NbTe2Cl5 in P-1 by r2SCAN+rVV10 (remark: the magnetic order is undecided) => site magnetic moment (max.) 0.28 Bohr magnetons, magnetization 0.00 T, E(lowest non-FM order) − E(FM) -1 meV per magnetic atom